Computed values

At the r2SCAN level, Pt3Pd3Fe2 (#69) (remark: not the ground state) shows a density of states within about 0.4 eV of the Fermi energy of 0.731 states/eV per atom, a spin polarization around the Fermi energy of -36.85 %, a max. atomic spin moment m_s of 3.572 Bohr magnetons, an orbital contribution to the magnetic moment of the most magnetic element of 0.071 Bohr magnetons and a mixing enthalpy with respect to Pm-3m FePd3 and Pm-3m FePt3 of -14.65 meV atom⁻¹.
According to PBEsol, Ti5MgN6 (#12) has a density of states within about 0.4 eV of the Fermi energy of 0.307 states/eV per atom.
At the PBEsol level, Hf substituting for Zr in ZrY3O (#166) (1 out of 7) shows a density of states within about 0.4 eV of the Fermi energy of 1.089 states/eV per atom.
At the vdW-DF3-opt2 level, Cd substituting for Mg in CaMgScIn (F-43m) (1 in 8) shows a density of states within about 0.4 eV of the Fermi energy of 0.694 states/eV per atom.
According to HSE06, a neutral Nb monovacancy (15-fold site) in GaNb3C (#63) (30-atom simulation cell) has a density of states within about 0.4 eV of the Fermi energy of 0.383 states/eV per atom.
According to HSEsol, InNiRh2B (#10) has a density of states within about 0.4 eV of the Fermi energy of 0.158 states/eV per atom.
According to r2SCAN, Pd9Mn2Zr (#123) has a density of states within about 0.4 eV of the Fermi energy of 0.651 states/eV per atom, a spin polarization around the Fermi energy of -4.02 % and a max. atomic spin moment m_s of 4.093 Bohr magnetons.
At the PBEsol level, Cu substituting for Sn in NiAs-type SnPt (#194) (1 out of 16) shows a density of states within about 0.4 eV of the Fermi energy of 0.367 states/eV per atom.
According to r2SCAN, a neutral Zn monovacancy in ZnAu3Ba4 (#25) (32-atom simulation cell) has a density of states within about 0.4 eV of the Fermi energy of 0.777 states/eV per atom.
According to HSE06, Sc7ZrSi (#42) has a density of states within about 0.4 eV of the Fermi energy of 1.019 states/eV per atom and a mixing enthalpy with respect to I4/mmm Sc8Si and I4/mmm Zr8Si of -6.632 meV atom⁻¹.
According to WC, N substituting for O in Al2Zr3O (#213) (1 out of 4) has a density of states within about 0.4 eV of the Fermi energy of 0.574 states/eV per atom.
According to r2SCAN+rVV10, Ag substituting for W in D019 Ir3W (1 out of 6) has a density of states within about 0.4 eV of the Fermi energy of 0.522 states/eV per atom.